Task: estimate the PBEsol result for the band of the Si-O stretch of OH bonded to Hf and Si (one mode per cell) at the reacting site before the step O-HfBr3* + H → O-HfBr2* + HBr (earlier: HfBr4 binds at O-H and loses Br as HBr) on α-cristobalite SiO2(101) with 4.9 single silanols per nm² (1.6 nm² cell) (remark: not checked against measurements; less sure, as it couples to atoms that were held).
Answer: integrated IR absorption intensity per cell, polarised along the surface normal 35 km/mol

Q: What does rev-vdW-DF2 give for the band of the symmetric C-H stretch of CH3 bonded to N (6 modes per cell) at the reacting site after the step Hf(NMe2)4 → Hf(NMe2)3* + NMe2* on Ru(0001), with a quarter layer of O in hcp hollows (2×2) (1.0 nm² cell) (remark: not checked against measurements; the product may have lower forms)?
A: The integrated IR absorption intensity per cell, polarised along the surface normal is 150 km/mol.

Task: estimate the HSE06-D3(BJ) result for the band of the Si-N stretch of NH bonded to Ru and Si (one mode per cell) at the reacting site after the step N-H* + RuCp2 → N-Ru(C5H5)* + CpH on β-Si3N4(0001) with 6.0 NH2 and 6.0 NH per nm² (1.5 nm² cell) (remark: not checked against measurements; the product may have lower forms).
Answer: integrated IR absorption intensity per cell, polarised along the surface normal 47 km/mol

Q: What does r2SCAN+rVV10 give for the band of the Si-H stretch of SiH bonded to three Si (the higher in wavenumber of 2 such; one mode per cell) at the reacting site after the step H2O(g) → OH* + H* (at two bonded surface atoms (bare Si and bare Si)) on otherwise hydrogen-terminated Si(110) surface (A_cell = 1.3 nm²) (remark: not checked against measurements; the product may have lower forms)?
A: The integrated IR absorption intensity per cell, polarised along the surface normal is 9.9 km/mol.

Task: estimate the rev-vdW-DF2 result for the band of the antisymmetric Mo-C stretch of C bonded to Co, three Mo and O (mixed with the Co-C stretch of C bonded to Co, three Mo and O; the lower in wavenumber of 2 such; one mode per cell) at the reacting site after the step CoCp(CO)2 → Co(C5H5)(CO)* + CO* on adsorbate-free Mo(110) (A_cell = 1.1 nm²) (remark: not checked against measurements; the product may have lower forms).
Answer: integrated IR absorption intensity per cell, polarised along the surface normal 0.1 km/mol

Q: What does PBEsol give for the band of the O-H stretch of OH bonded to Ga (one mode per cell) at the reacting site before the step O-H* + AlMe3 → O-AlMe2* + CH4 on InGaZnO₄ (amorphous, surface OH: 6.9 nm⁻²) (A_cell = 1.2 nm²) (remark: not checked against measurements; one small patch, and a learned potential made the glass; rough, from few k-points)?
A: The infrared band strength per cell, summed over the two in-plane axes is 14 km/mol.

Q: What does PBEsol give for the band of the bend of OH bonded to two Hf (mixed with the symmetric Hf-O stretch of OH bonded to two Hf; the 6th highest in wavenumber of 6 such; 2 modes per cell) on HfO₂ (amorphous, surface OH: 6.7 nm⁻²) (A_cell = 1.2 nm²) (remark: not checked against measurements; one small patch, and a learned potential made the glass; less sure, as it couples to atoms that were held; rough, from few k-points)?
A: The infrared band strength per cell, summed over the two in-plane axes is 68 km/mol.